Relaxed structures from a DFT study of Ti on Hf's site next to interstitial H in HfO2 (P21/c)

They can include metastable forms and reference structures, such as a clean host or a free molecule. Learned potentials proposed many of the starting structures, and made any amorphous part.

A periodic cell (HHf47O96Ti, charge -3, net moment 2 μB), relaxed in HSE06:
145
Lattice="-4.2489 10.3633 -5.2169 4.2489 10.3633 5.2169 11.0918 -5.1816 -5.2374" pbc="T T T"
Hf 7.734 5.396 -8.928
O 6.16 6.518 -7.981
O 6.653 9.025 -7.771
O 6.633 3.851 -7.716
O 3.426 6.096 -7.169
O 8.467 6.068 -7.06
O 8.484 11.231 -7.057
O 8.426 0.832 -7.009
Hf 5.079 4.973 -6.746
Hf 5.095 10.126 -6.74
Hf 7.287 2.371 -6.305
Hf 2.282 7.537 -6.28
Hf 7.279 7.576 -6.309
O 9.055 8.629 -6.059
O 3.902 8.698 -6.074
O 9.012 -1.746 -6.043
O 3.889 3.488 -6.009
O 9.001 3.462 -6.037
O -1.206 8.652 -5.994
O 10.857 -3.931 -5.37
O 5.831 6.37 -5.381
O 10.848 11.619 -5.353
O 5.73 1.24 -5.339
O 10.842 1.253 -5.342
O 0.621 6.485 -5.315
O 10.861 6.451 -5.347
O 0.629 11.609 -5.339
O 5.707 11.638 -5.345
O 6.337 9.15 -5.204
O 6.206 3.891 -5.093
O 1.125 9.105 -5.105
O 3.143 6.615 -4.678
O 8.039 12.061 -4.453
O 8.046 1.72 -4.427
O 8.085 6.898 -4.438
O -2.187 12.082 -4.41
O 2.921 12.119 -4.413
Hf 9.767 -2.376 -4.161
Hf 9.775 2.807 -4.161
Ti 4.716 7.955 -4.19
Hf 9.765 7.997 -4.157
Hf 9.743 13.157 -4.154
Hf 4.637 2.819 -4.12
Hf -0.412 7.978 -4.099
Hf -0.458 13.156 -4.132
Hf 4.648 13.178 -4.138
Hf 6.871 0.211 -3.704
Hf 11.989 0.231 -3.741
Hf 6.845 5.435 -3.709
Hf 11.992 5.399 -3.733
Hf 6.827 10.535 -3.721
Hf 1.795 10.559 -3.68
Hf 11.99 10.584 -3.702
Hf 6.874 15.764 -3.732
Hf 1.825 5.552 -3.645
O 8.593 -0.868 -3.449
O 3.468 4.274 -3.36
O 8.586 4.31 -3.43
O -1.668 9.481 -3.41
O 3.467 9.544 -3.408
O 8.594 9.501 -3.433
O 8.575 14.643 -3.44
O 3.485 14.687 -3.401
H 1.857 7.475 -3.129
O 10.433 6.516 -2.75
O 5.294 1.322 -2.731
O 10.43 1.343 -2.742
O -0.019 6.449 -2.679
O 5.322 6.444 -2.651
O 0.184 11.727 -2.709
O 5.304 11.719 -2.737
O 10.406 11.706 -2.743
O 5.315 16.873 -2.73
O 5.782 -1.33 -2.518
O 0.643 3.812 -2.492
O 5.808 3.818 -2.496
O 10.905 3.848 -2.52
O 10.886 9.028 -2.513
O 0.584 9.115 -2.473
O 5.864 9.078 -2.468
O 0.685 14.228 -2.492
O 5.793 14.223 -2.503
O 2.497 0.846 -1.817
O 7.624 0.893 -1.832
O 12.729 6.041 -1.836
O 7.663 6.097 -1.839
O 2.5 11.252 -1.789
O 7.63 11.269 -1.83
O 2.516 16.436 -1.804
O 2.43 5.868 -1.655
Hf 9.327 4.963 -1.559
Hf 4.214 10.109 -1.586
Hf 4.231 -0.235 -1.522
Hf -0.896 4.957 -1.515
Hf 4.241 4.95 -1.512
Hf 9.315 10.149 -1.543
Hf -0.926 10.169 -1.512
Hf -0.892 15.329 -1.53
Hf 4.246 15.351 -1.506
Hf 1.34 7.546 -1.207
Hf 1.34 2.371 -1.104
Hf 6.441 2.363 -1.094
Hf 11.543 2.36 -1.106
Hf 6.416 7.558 -1.121
Hf 11.551 7.553 -1.116
Hf 1.333 12.747 -1.084
Hf 6.432 12.741 -1.092
Hf 1.335 17.926 -1.067
O 3.087 3.378 -0.809
O 8.145 3.484 -0.807
O 13.265 3.453 -0.838
O 3.045 8.616 -0.83
O 8.156 8.654 -0.805
O 3.046 13.85 -0.803
O 4.868 6.439 -0.088
O 9.986 6.434 -0.136
O 4.878 11.623 -0.129
O 0.246 3.917 0.104
O 5.362 3.932 0.119
O 10.466 3.916 0.085
O 0.227 9.116 0.108
O 5.341 9.093 0.113
O 10.472 9.095 0.098
O 0.248 14.301 0.116
O 5.351 14.332 0.114
O 0.221 19.465 0.117
O 12.307 6.882 0.743
O 2.057 6.921 0.796
O 7.193 6.89 0.78
O 2.078 12.09 0.801
O 7.184 12.063 0.789
O 2.065 17.268 0.812
Hf 3.769 7.974 1.07
Hf 8.904 7.986 1.076
Hf 3.813 13.195 1.082
Hf 6.015 5.407 1.528
Hf 5.998 10.567 1.505
O 2.627 4.322 1.783
O 2.619 9.5 1.79
O 7.71 9.466 1.808
O 2.576 14.645 1.814
O 4.446 6.521 2.503
O 4.443 11.678 2.476
O 4.918 9.023 2.727
Hf 3.356 10.144 3.686

A periodic cell (HHf47O96Ti, charge -2, net moment 1 μB), relaxed in HSE06:
145
Lattice="-4.2489 10.3633 -5.2169 4.2489 10.3633 5.2169 11.0918 -5.1816 -5.2374" pbc="T T T"
Hf 7.735 5.397 -8.93
O 6.159 6.519 -7.971
O 6.635 3.853 -7.718
O 6.648 9.035 -7.736
O 3.403 6.084 -7.132
O 8.464 6.076 -7.053
O 8.489 11.241 -7.058
O 8.425 0.833 -7.009
Hf 5.081 4.977 -6.746
Hf 5.086 10.138 -6.742
Hf 7.29 2.373 -6.309
Hf 2.25 7.546 -6.305
Hf 7.282 7.575 -6.306
O 9.007 -1.742 -6.029
O 3.893 3.486 -6.012
O 9.002 3.465 -6.035
O -1.194 8.646 -5.993
O 3.892 8.689 -6.04
O 9.024 8.658 -6.037
O 10.856 -3.929 -5.363
O 5.795 6.417 -5.368
O 10.857 6.456 -5.352
O 10.854 11.621 -5.353
O 5.728 1.252 -5.338
O 10.842 1.257 -5.338
O 0.662 6.482 -5.31
O 0.637 11.605 -5.331
O 5.728 11.622 -5.345
O 6.204 3.917 -5.101
O 1.132 9.103 -5.103
O 6.213 9.104 -5.128
O 3.188 6.693 -4.622
O 8.043 1.721 -4.426
O 8.072 6.903 -4.433
O -2.182 12.083 -4.41
O 2.937 12.093 -4.421
O 8.044 12.065 -4.447
Hf 9.762 -2.377 -4.153
Hf 9.773 2.81 -4.159
Ti 4.62 7.968 -4.224
Hf 9.767 7.998 -4.153
Hf 9.75 13.162 -4.151
Hf 4.637 2.825 -4.124
Hf -0.41 7.978 -4.092
Hf -0.457 13.159 -4.129
Hf 4.652 13.176 -4.138
Hf 6.868 0.217 -3.706
Hf 11.991 0.236 -3.735
Hf 6.842 5.436 -3.711
Hf 11.992 5.399 -3.731
Hf 6.841 10.547 -3.709
Hf 1.795 10.557 -3.694
Hf 11.992 10.583 -3.704
Hf 6.873 15.76 -3.727
Hf 1.813 5.548 -3.632
O 8.584 -0.876 -3.43
O 3.47 4.297 -3.375
O 8.581 4.314 -3.43
O -1.664 9.482 -3.407
O 3.513 9.488 -3.444
O 8.588 9.5 -3.427
O 3.485 14.677 -3.4
O 8.578 14.652 -3.431
H 1.818 7.47 -3.144
O 5.297 1.33 -2.728
O 10.424 1.341 -2.738
O -0.025 6.443 -2.676
O 5.295 6.495 -2.702
O 10.427 6.514 -2.749
O 0.201 11.72 -2.717
O 5.306 11.712 -2.736
O 10.406 11.704 -2.742
O 5.31 16.875 -2.73
O 5.786 -1.335 -2.51
O 0.653 3.828 -2.489
O 5.802 3.834 -2.498
O 10.9 3.849 -2.518
O 10.883 9.026 -2.513
O 0.591 9.12 -2.471
O 5.838 9.059 -2.481
O 0.683 14.224 -2.491
O 5.792 14.219 -2.501
O 2.498 0.85 -1.81
O 7.619 0.886 -1.828
O 12.731 6.048 -1.838
O 7.632 6.078 -1.832
O 2.519 11.234 -1.817
O 7.62 11.258 -1.822
O 2.521 16.432 -1.804
O 2.433 5.883 -1.663
Hf 9.323 4.963 -1.558
Hf 4.235 10.114 -1.568
Hf 4.226 -0.23 -1.52
Hf -0.901 4.958 -1.507
Hf 4.237 4.955 -1.516
Hf -0.926 10.168 -1.509
Hf 9.32 10.151 -1.539
Hf -0.889 15.332 -1.527
Hf 4.245 15.344 -1.507
Hf 1.334 7.552 -1.201
Hf 1.339 2.377 -1.098
Hf 6.439 2.369 -1.095
Hf 11.549 2.367 -1.105
Hf 6.417 7.56 -1.122
Hf 11.549 7.551 -1.112
Hf 1.343 12.737 -1.091
Hf 6.434 12.746 -1.086
Hf 1.341 17.926 -1.068
O 3.089 3.389 -0.811
O 8.149 3.475 -0.807
O 13.265 3.462 -0.83
O 3.051 8.618 -0.841
O 8.153 8.65 -0.809
O 3.05 13.843 -0.804
O 4.873 6.436 -0.103
O 9.982 6.434 -0.136
O 4.881 11.62 -0.128
O 0.242 3.918 0.118
O 5.366 3.927 0.119
O 10.465 3.916 0.09
O 0.228 9.118 0.108
O 5.343 9.098 0.11
O 10.466 9.102 0.099
O 0.245 14.295 0.113
O 5.35 14.332 0.119
O 0.229 19.466 0.117
O 2.06 6.92 0.791
O 7.189 6.893 0.783
O 12.302 6.883 0.757
O 2.085 12.077 0.787
O 7.182 12.076 0.798
O 2.076 17.261 0.809
Hf 3.77 7.975 1.069
Hf 8.898 7.986 1.072
Hf 3.811 13.196 1.086
Hf 6.017 5.405 1.527
Hf 6.001 10.571 1.512
O 2.623 4.317 1.792
O 2.618 9.496 1.793
O 7.718 9.476 1.807
O 2.572 14.634 1.822
O 4.451 6.52 2.497
O 4.445 11.687 2.482
O 4.922 9.026 2.725
Hf 3.358 10.146 3.687

A periodic cell (HHf47O96Ti, charge -1), relaxed in HSE06:
145
Lattice="-4.2489 10.3633 -5.2169 4.2489 10.3633 5.2169 11.0918 -5.1816 -5.2374" pbc="T T T"
Hf 7.736 5.406 -8.919
O 6.164 6.519 -7.954
O 6.651 3.848 -7.725
O 6.644 9.031 -7.721
O 8.488 0.871 -7.047
O 3.365 6.048 -7.025
O 8.476 6.058 -7.041
O 8.488 11.24 -7.042
Hf 5.09 4.969 -6.737
Hf 5.069 10.108 -6.695
Hf 7.304 2.372 -6.317
Hf 2.23 7.571 -6.288
Hf 7.264 7.567 -6.28
O 9.018 -1.706 -6.022
O 3.907 3.458 -6.029
O 9.02 3.459 -6.038
O -1.207 8.647 -6.021
O 3.904 8.635 -5.973
O 9.023 8.646 -6.035
O 10.864 6.439 -5.359
O 10.855 11.618 -5.351
O 10.856 -3.92 -5.349
O 5.738 1.249 -5.344
O 10.848 1.254 -5.348
O 0.649 6.442 -5.325
O 5.755 6.406 -5.344
O 0.624 11.625 -5.35
O 5.726 11.623 -5.338
O 6.221 3.9 -5.116
O 1.101 9.113 -5.11
O 6.228 9.096 -5.108
O 8.053 1.703 -4.43
O 2.96 6.922 -4.386
O 8.077 6.893 -4.433
O -2.172 12.081 -4.424
O 8.046 12.075 -4.433
O 2.891 12.168 -4.412
Hf 9.772 7.993 -4.156
Hf 9.766 -2.371 -4.138
Hf 4.65 2.801 -4.146
Hf 9.762 2.805 -4.138
Hf -0.455 7.995 -4.134
Hf -0.459 13.178 -4.143
Hf 4.651 13.176 -4.138
Hf 9.753 13.168 -4.145
Ti 4.527 7.991 -4.012
Hf 6.876 0.208 -3.695
Hf 11.977 0.217 -3.703
Hf 1.764 5.401 -3.693
Hf 6.869 5.412 -3.732
Hf 11.99 5.395 -3.714
Hf 6.849 10.544 -3.72
Hf 1.775 10.6 -3.726
Hf 11.99 10.578 -3.715
Hf 6.874 15.762 -3.701
O 3.572 9.67 -3.576
O 8.576 -0.895 -3.388
O 3.476 4.315 -3.426
O 8.596 4.302 -3.423
O -1.639 9.491 -3.409
O 8.608 9.499 -3.433
O 3.487 14.699 -3.421
O 8.589 14.674 -3.422
O 5.369 6.483 -2.759
O 5.302 1.327 -2.739
O 10.42 1.335 -2.729
O 0.186 6.52 -2.724
O 10.433 6.517 -2.743
O 0.186 11.707 -2.732
O 5.317 11.714 -2.735
O 10.428 11.698 -2.739
O 5.309 16.881 -2.732
H 3.836 7.883 -2.555
O 5.783 -1.338 -2.5
O 0.675 3.847 -2.5
O 5.784 3.837 -2.515
O 10.91 3.849 -2.507
O 0.684 9.035 -2.505
O 10.91 9.03 -2.511
O 5.842 9.052 -2.507
O 0.678 14.215 -2.506
O 5.787 14.217 -2.501
O 2.5 0.868 -1.823
O 7.605 0.864 -1.797
O 2.48 6.035 -1.79
O 7.637 6.058 -1.824
O 12.74 6.068 -1.827
O 2.508 11.24 -1.84
O 7.624 11.234 -1.819
O 2.508 16.426 -1.813
Hf 4.211 10.099 -1.59
Hf 4.219 -0.217 -1.537
Hf -0.89 4.964 -1.524
Hf 4.23 4.983 -1.546
Hf 9.335 4.967 -1.544
Hf 9.329 10.146 -1.542
Hf -0.901 10.155 -1.526
Hf -0.895 15.322 -1.524
Hf 4.23 15.341 -1.53
Hf 1.336 2.374 -1.092
Hf 6.444 2.388 -1.104
Hf 11.548 2.368 -1.095
Hf 1.318 7.56 -1.078
Hf 6.435 7.557 -1.131
Hf 11.555 7.56 -1.099
Hf 1.335 12.732 -1.103
Hf 6.437 12.723 -1.106
Hf 1.325 17.921 -1.086
O 3.052 3.461 -0.817
O 8.167 3.463 -0.822
O 13.266 3.467 -0.81
O 8.165 8.638 -0.819
O 3.049 13.829 -0.816
O 2.949 8.74 -0.726
O 9.994 6.44 -0.128
O 4.859 6.457 -0.139
O 4.87 11.594 -0.144
O 0.242 3.925 0.117
O 5.349 3.949 0.095
O 10.469 3.927 0.105
O 0.222 9.107 0.12
O 5.339 9.087 0.092
O 10.47 9.103 0.106
O 0.252 14.288 0.108
O 5.354 14.287 0.108
O 0.24 19.47 0.118
O 2.068 6.894 0.803
O 7.179 6.903 0.78
O 12.303 6.897 0.787
O 2.081 12.071 0.784
O 7.175 12.078 0.791
O 2.079 17.259 0.797
Hf 3.778 7.998 1.083
Hf 8.899 7.982 1.071
Hf 3.793 13.163 1.068
Hf 6.011 5.409 1.51
Hf 5.999 10.57 1.499
O 2.608 4.308 1.807
O 2.601 9.482 1.843
O 7.72 9.486 1.793
O 2.614 14.661 1.806
O 4.445 6.519 2.489
O 4.443 11.696 2.483
O 4.921 9.031 2.718
Hf 3.354 10.147 3.704

A periodic cell (HHf47O96Ti, charge +1), relaxed in HSE06:
145
Lattice="-4.2489 10.3633 -5.2169 4.2489 10.3633 5.2169 11.0918 -5.1816 -5.2374" pbc="T T T"
Hf 7.743 5.398 -8.938
O 6.176 6.511 -7.958
O 6.663 3.844 -7.743
O 6.634 9.033 -7.69
O 8.474 0.87 -7.045
O 3.381 6.07 -7.023
O 8.481 6.059 -7.048
O 8.484 11.243 -7.043
Hf 5.108 4.959 -6.777
Hf 5.067 10.148 -6.731
Hf 7.303 2.376 -6.32
Hf 7.291 7.54 -6.306
Hf 2.21 7.588 -6.342
O 9.005 -1.709 -6.012
O 3.903 3.479 -6.029
O 9.021 3.461 -6.038
O -1.183 8.636 -6.022
O 8.999 8.657 -6.027
O 3.93 8.649 -5.912
O 10.851 6.438 -5.361
O 10.861 11.619 -5.354
O 10.853 -3.927 -5.346
O 5.731 1.265 -5.342
O 10.846 1.254 -5.338
O 0.73 6.443 -5.297
O 5.707 6.432 -5.342
O 0.632 11.606 -5.332
O 5.751 11.608 -5.336
O 6.221 3.926 -5.128
O 1.141 9.081 -5.101
O 6.176 9.079 -5.039
H 3.778 6.134 -4.627
O 8.052 1.704 -4.437
O 3.125 6.818 -4.415
O 8.05 6.896 -4.439
O 2.953 12.047 -4.438
O -2.168 12.08 -4.426
O 8.056 12.092 -4.432
Hf 4.653 2.814 -4.15
Hf 9.764 7.99 -4.154
Hf 9.774 13.17 -4.158
Hf 9.756 -2.379 -4.135
Hf 9.752 2.812 -4.14
Hf -0.465 7.991 -4.13
Ti 4.729 8.163 -4.094
Hf -0.459 13.178 -4.137
Hf 4.653 13.168 -4.139
Hf 6.87 0.22 -3.707
Hf 11.978 0.218 -3.7
Hf 6.845 5.428 -3.72
Hf 11.977 5.391 -3.711
Hf 1.757 10.573 -3.712
Hf 6.891 10.601 -3.692
Hf 11.986 10.572 -3.718
Hf 6.872 15.756 -3.706
Hf 1.67 5.331 -3.639
O 3.471 4.359 -3.454
O 8.561 -0.906 -3.379
O 8.567 4.312 -3.426
O 3.517 9.375 -3.438
O -1.63 9.493 -3.415
O 8.592 9.495 -3.421
O 3.48 14.666 -3.407
O 8.591 14.673 -3.428
O 5.285 6.635 -2.794
O 5.309 1.346 -2.731
O 10.411 1.335 -2.729
O 0.168 6.517 -2.712
O 10.411 6.514 -2.741
O 0.209 11.689 -2.739
O 5.303 11.702 -2.726
O 10.422 11.696 -2.742
O 5.312 16.888 -2.723
O 5.796 -1.334 -2.5
O 0.671 3.857 -2.486
O 5.759 3.878 -2.512
O 10.887 3.852 -2.509
O 0.681 9.027 -2.5
O 10.902 9.027 -2.515
O 5.788 9.064 -2.519
O 0.671 14.206 -2.502
O 5.789 14.218 -2.493
O 2.525 11.217 -1.85
O 2.505 0.87 -1.807
O 7.611 0.873 -1.818
O 2.48 6.06 -1.82
O 7.582 6.05 -1.826
O 12.735 6.068 -1.837
O 7.62 11.244 -1.811
O 2.524 16.424 -1.816
Hf 4.219 -0.214 -1.532
Hf -0.921 4.968 -1.497
Hf 4.206 4.989 -1.537
Hf 9.312 4.969 -1.545
Hf -0.898 10.146 -1.521
Hf 4.235 10.143 -1.512
Hf 9.34 10.148 -1.536
Hf -0.899 15.324 -1.524
Hf 4.226 15.33 -1.526
Hf 1.328 2.369 -1.074
Hf 6.434 2.384 -1.098
Hf 11.553 2.38 -1.102
Hf 1.319 7.564 -1.07
Hf 6.432 7.567 -1.113
Hf 11.546 7.552 -1.101
Hf 1.33 12.727 -1.105
Hf 6.442 12.743 -1.088
Hf 1.332 17.918 -1.093
O 3.047 3.478 -0.818
O 8.148 3.463 -0.808
O 13.271 3.47 -0.82
O 8.153 8.646 -0.82
O 3.037 8.655 -0.797
O 3.042 13.821 -0.812
O 4.872 6.439 -0.14
O 9.978 6.437 -0.128
O 4.874 11.608 -0.116
O 0.23 3.919 0.131
O 5.356 3.922 0.106
O 10.459 3.923 0.104
O 0.233 9.104 0.118
O 5.357 9.106 0.102
O 10.461 9.11 0.1
O 0.242 14.28 0.106
O 5.331 14.275 0.122
O 0.253 19.468 0.105
O 2.072 6.894 0.802
O 7.18 6.899 0.781
O 12.294 6.89 0.784
O 2.071 12.058 0.773
O 7.178 12.1 0.804
O 2.089 17.247 0.79
Hf 3.785 7.988 1.084
Hf 8.892 7.984 1.063
Hf 3.761 13.148 1.078
Hf 6.014 5.397 1.513
Hf 6.011 10.58 1.521
O 2.605 4.303 1.81
O 2.607 9.487 1.811
O 7.735 9.5 1.797
O 2.611 14.66 1.818
O 4.454 6.513 2.487
O 4.447 11.706 2.497
O 4.926 9.031 2.713
Hf 3.354 10.148 3.691

A periodic cell (HHf47O96Ti, net moment 1 μB), relaxed in HSE06:
145
Lattice="-4.2489 10.3633 -5.2169 4.2489 10.3633 5.2169 11.0918 -5.1816 -5.2374" pbc="T T T"
Hf 7.741 5.401 -8.931
O 6.17 6.514 -7.957
O 6.661 3.843 -7.74
O 6.647 9.026 -7.737
O 8.473 0.866 -7.038
O 3.378 6.058 -7.025
O 8.476 6.053 -7.046
O 8.48 11.232 -7.041
Hf 5.11 4.96 -6.773
Hf 5.084 10.139 -6.736
Hf 7.304 2.379 -6.317
Hf 2.213 7.589 -6.345
Hf 7.285 7.561 -6.303
O 9.012 -1.719 -6.027
O 3.907 3.475 -6.031
O 9.024 3.459 -6.04
O -1.188 8.641 -6.021
O 3.933 8.638 -5.987
O 9.027 8.636 -6.045
O 10.85 6.437 -5.353
O 10.859 11.619 -5.352
O 10.855 -3.926 -5.347
O 5.735 1.263 -5.344
O 10.846 1.253 -5.341
O 0.702 6.442 -5.301
O 5.724 6.423 -5.342
O 0.631 11.609 -5.34
O 5.73 11.63 -5.339
O 6.222 3.923 -5.123
O 1.139 9.079 -5.104
O 6.257 9.128 -5.143
H 3.747 6.106 -4.605
O 8.05 1.715 -4.432
O 3.079 6.784 -4.432
O 8.051 6.904 -4.435
O -2.17 12.083 -4.423
O 2.935 12.088 -4.424
O 8.048 12.084 -4.434
Hf 9.764 7.991 -4.154
Hf 9.764 13.164 -4.157
Hf 9.763 -2.376 -4.143
Hf 4.654 2.811 -4.148
Hf 9.756 2.815 -4.141
Hf -0.461 7.995 -4.132
Ti 4.731 8.104 -4.149
Hf -0.45 13.171 -4.141
Hf 4.653 13.171 -4.14
Hf 6.876 0.22 -3.707
Hf 11.981 0.213 -3.708
Hf 6.846 5.433 -3.708
Hf 11.979 5.393 -3.709
Hf 1.795 10.562 -3.692
Hf 6.864 10.571 -3.71
Hf 11.987 10.575 -3.716
Hf 6.873 15.758 -3.704
Hf 1.664 5.327 -3.645
O 3.469 4.349 -3.452
O 8.58 -0.883 -3.41
O 8.575 4.314 -3.425
O -1.634 9.495 -3.418
O 3.484 9.47 -3.398
O 8.6 9.502 -3.431
O 3.485 14.682 -3.41
O 8.593 14.674 -3.432
O 5.306 1.337 -2.736
O 10.418 1.338 -2.733
O 0.167 6.514 -2.715
O 5.3 6.547 -2.727
O 10.418 6.518 -2.739
O 0.198 11.696 -2.729
O 5.308 11.711 -2.729
O 10.424 11.699 -2.742
O 5.313 16.891 -2.724
O 5.794 -1.333 -2.507
O 0.668 3.847 -2.493
O 5.766 3.854 -2.513
O 10.894 3.852 -2.509
O 0.669 9.022 -2.496
O 10.906 9.028 -2.515
O 5.811 9.06 -2.508
O 0.676 14.212 -2.504
O 5.79 14.221 -2.494
O 2.503 0.864 -1.81
O 7.611 0.87 -1.814
O 2.475 6.049 -1.814
O 7.616 6.065 -1.824
O 12.731 6.059 -1.825
O 2.507 11.235 -1.812
O 7.624 11.244 -1.817
O 2.52 16.428 -1.811
Hf 4.223 -0.211 -1.532
Hf -0.917 4.966 -1.503
Hf 4.223 4.996 -1.541
Hf 9.319 4.969 -1.543
Hf 4.222 10.13 -1.545
Hf 9.333 10.15 -1.542
Hf -0.899 10.154 -1.526
Hf -0.897 15.324 -1.527
Hf 4.225 15.333 -1.526
Hf 1.336 2.369 -1.078
Hf 6.437 2.379 -1.097
Hf 11.549 2.374 -1.1
Hf 1.321 7.562 -1.072
Hf 6.424 7.567 -1.12
Hf 11.545 7.554 -1.1
Hf 1.32 12.734 -1.1
Hf 6.443 12.733 -1.097
Hf 1.329 17.922 -1.088
O 3.051 3.465 -0.824
O 8.15 3.468 -0.811
O 13.272 3.461 -0.825
O 3.034 8.645 -0.79
O 8.159 8.644 -0.823
O 3.04 13.827 -0.812
O 4.866 6.442 -0.117
O 9.984 6.438 -0.125
O 4.875 11.615 -0.119
O 0.237 3.922 0.112
O 5.357 3.932 0.102
O 10.466 3.928 0.104
O 0.235 9.107 0.119
O 5.354 9.102 0.105
O 10.466 9.11 0.099
O 0.244 14.288 0.109
O 5.334 14.276 0.116
O 0.246 19.468 0.109
O 2.067 6.901 0.808
O 7.181 6.902 0.783
O 12.294 6.898 0.79
O 2.061 12.076 0.792
O 7.181 12.093 0.8
O 2.083 17.256 0.796
Hf 3.786 7.989 1.085
Hf 8.891 7.987 1.06
Hf 3.766 13.144 1.072
Hf 6.013 5.402 1.514
Hf 6.007 10.578 1.512
O 2.615 4.31 1.799
O 2.61 9.495 1.81
O 7.731 9.498 1.795
O 2.618 14.67 1.81
O 4.451 6.517 2.496
O 4.444 11.7 2.495
O 4.925 9.031 2.717
Hf 3.354 10.147 3.694

A periodic cell (HHf47O96Ti, charge +1), relaxed in HSE06:
145
Lattice="-4.2489 10.3633 -5.2169 4.2489 10.3633 5.2169 11.0918 -5.1816 -5.2374" pbc="T T T"
Hf 7.738 5.395 -8.933
O 6.174 6.514 -7.947
O 6.655 3.854 -7.733
O 6.639 9.034 -7.701
O 8.476 0.874 -7.046
O 3.352 6.056 -6.979
O 8.489 6.055 -7.049
O 8.484 11.241 -7.04
Hf 5.084 4.981 -6.743
Hf 5.066 10.146 -6.738
Hf 7.304 2.383 -6.325
Hf 7.308 7.545 -6.318
Hf 2.205 7.597 -6.347
O 9.01 -1.713 -6.016
O 3.909 3.459 -6.037
O 9.025 3.462 -6.041
O -1.184 8.634 -6.028
O 9.011 8.655 -6.034
O 3.957 8.617 -5.938
O 10.855 6.436 -5.365
O 10.858 11.621 -5.355
O 10.85 -3.927 -5.343
O 5.734 1.272 -5.345
O 10.841 1.25 -5.338
O 0.713 6.431 -5.322
O 5.704 6.489 -5.323
O 0.634 11.61 -5.337
O 5.754 11.605 -5.339
O 6.214 3.952 -5.128
O 1.134 9.09 -5.105
O 6.203 9.08 -5.056
O 8.045 1.718 -4.433
O 8.056 6.898 -4.441
O -2.17 12.079 -4.425
O 2.955 12.056 -4.441
O 8.053 12.105 -4.425
O 2.944 7.04 -4.281
Hf 4.65 2.817 -4.154
Hf 9.77 7.99 -4.156
Hf 9.759 -2.378 -4.137
Hf 9.752 2.813 -4.14
Hf -0.47 7.983 -4.137
Ti 4.815 8.093 -4.136
Hf -0.459 13.175 -4.14
Hf 4.657 13.169 -4.144
Hf 9.771 13.182 -4.147
H 2.618 7.801 -3.769
Hf 6.87 0.225 -3.711
Hf 11.978 0.214 -3.701
Hf 1.7 5.323 -3.663
Hf 6.85 5.428 -3.718
Hf 11.98 5.392 -3.713
Hf 1.771 10.582 -3.718
Hf 6.896 10.603 -3.695
Hf 11.984 10.573 -3.72
Hf 6.868 15.755 -3.702
O 3.478 4.367 -3.461
O 3.529 9.368 -3.451
O 8.569 -0.892 -3.392
O 8.572 4.318 -3.43
O -1.628 9.487 -3.415
O 8.602 9.501 -3.429
O 3.482 14.669 -3.419
O 8.592 14.691 -3.412
O 5.29 6.631 -2.798
O 5.308 1.349 -2.735
O 10.411 1.337 -2.731
O 0.176 6.511 -2.722
O 10.415 6.516 -2.743
O 0.214 11.685 -2.743
O 5.306 11.698 -2.732
O 10.423 11.701 -2.743
O 5.31 16.89 -2.734
O 5.795 -1.331 -2.503
O 0.677 3.856 -2.497
O 5.763 3.877 -2.515
O 10.89 3.852 -2.511
O 0.697 9.013 -2.509
O 5.801 9.046 -2.545
O 10.906 9.027 -2.515
O 0.673 14.204 -2.507
O 5.788 14.214 -2.499
O 2.53 11.214 -1.854
O 2.501 0.867 -1.81
O 7.607 0.864 -1.814
O 2.475 6.046 -1.809
O 7.583 6.047 -1.824
O 12.736 6.066 -1.835
O 7.616 11.233 -1.81
O 2.517 16.419 -1.82
Hf 4.214 -0.209 -1.536
Hf -0.915 4.966 -1.51
Hf 4.204 4.985 -1.542
Hf 9.318 4.97 -1.546
Hf -0.889 10.142 -1.528
Hf 4.234 10.127 -1.536
Hf 9.343 10.15 -1.539
Hf -0.893 15.327 -1.527
Hf 4.225 15.33 -1.532
Hf 1.326 2.37 -1.077
Hf 6.435 2.388 -1.103
Hf 11.556 2.38 -1.103
Hf 1.309 7.551 -1.061
Hf 6.437 7.567 -1.113
Hf 11.549 7.554 -1.1
Hf 1.334 12.726 -1.107
Hf 6.439 12.737 -1.092
Hf 1.329 17.917 -1.097
O 3.051 3.469 -0.824
O 8.156 3.458 -0.817
O 13.27 3.475 -0.814
O 3.035 8.644 -0.806
O 8.159 8.643 -0.827
O 3.044 13.819 -0.817
O 4.873 6.437 -0.146
O 9.982 6.439 -0.132
O 4.873 11.601 -0.123
O 0.235 3.919 0.123
O 5.357 3.921 0.101
O 10.463 3.928 0.104
O 0.235 9.103 0.114
O 5.358 9.102 0.088
O 10.462 9.115 0.098
O 0.247 14.28 0.103
O 5.337 14.267 0.113
O 0.253 19.468 0.107
O 2.069 6.895 0.807
O 7.18 6.903 0.78
O 12.289 6.899 0.799
O 2.073 12.058 0.772
O 7.174 12.103 0.806
O 2.086 17.246 0.786
Hf 3.785 7.987 1.077
Hf 8.894 7.986 1.06
Hf 3.766 13.148 1.073
Hf 6.015 5.396 1.507
Hf 6.008 10.579 1.514
O 2.607 4.304 1.805
O 2.608 9.485 1.809
O 7.735 9.503 1.79
O 2.61 14.658 1.813
O 4.452 6.513 2.482
O 4.444 11.704 2.496
O 4.926 9.03 2.708
Hf 3.355 10.148 3.69
